PBEsol predicts that the gallium aluminum arsenide GaAlAs2 (No. 115) has a m_e* of 0.07 m₀.